DFT results

With r²SCAN, we obtain for SrAl(PO4)2 (P-3m1) a volume-specific absorption cross-section σ_abs/V of a small sphere in H₂O (400–700 nm) of 4.1 μm²/μm³ and a volume-specific absorption cross-section σ_abs/V of a small sphere in H₂O (700–1350 nm) of 12 μm²/μm³.
Calculations on Cu₂CoSiO₅ (C2/m, monoclinic) with r2SCAN+U yield a G-modulus of 44.1 GPa, an E of 118 GPa, a Poisson ratio of 0.34, a ρ of 4.75 g/cm³, an incompressibility K of 117 GPa and a universal anisotropy index A^U of 1.8.
With r2SCAN+U, we obtain for MnCr₃(PO₄)₄ (Pm, monoclinic) a bulk-to-shear modulus ratio of 1.30, a longitudinal wave velocity of 6.65 km/s, a transverse sound velocity of 4.10 km/s, an average sound speed v_avg of 4.52 km/s, a Debye temperature of 608 K and a glass limit of κ_lat of 1.7 W m⁻¹ K⁻¹.
With r²SCAN, we obtain for Cu₃S₂Cl₂ (P2/m, monoclinic) an unscreened plasma frequency of 2.01 eV, a Fermi velocity vF (rms) of 2.91 ×10⁵ m/s, a λ × ρ0 of 38.0 ×10⁻¹⁶ Ω m², a minimum plasma frequency of 1.04 eV, a maximum Drude plasma frequency of 2.74 eV and a ρλ product along the best axis of 24.4 ×10⁻¹⁶ Ω m².
Calculations on AgPdO(PO4) (P-1) with r²SCAN yield a ⟨q_Bader⟩(Ag) of 0.87 e, a ⟨q_Bader⟩(Pd) of 1.54 e, a ⟨q_Bader⟩(P) of 3.84 e and a ⟨q_Bader⟩(O) of -1.25 e.
Calculations on Ti₂VO₂(PO₄)₂ (P2₁/c, monoclinic) with r2SCAN+U yield an E above hull of 0.0 meV/atom and a ρ of 3.49 g/cm³.
With HSE, we obtain for SrCu(OH)₄·H₂O (P2/c, monoclinic) a largest absolute integrated magnetization in any Cu atomic sphere of 0.73 μ_B.
With r²SCAN, we obtain for Y₄SiCSb (Cmcm, orthorhombic) an imaginary part of the dielectric constant due to interband transitions at 0.5 eV of 25, an imaginary part of the dielectric constant due to interband transitions at 0.75 eV of 20, an imaginary part of the dielectric constant due to interband transitions at 1 eV of 14, an imaginary part of the dielectric constant due to interband transitions at 1.25 eV of 10, an imaginary part of the dielectric constant due to interband transitions at 1.5 eV of 9.4 and an imaginary part of the dielectric constant due to interband transitions at 2 eV of 12.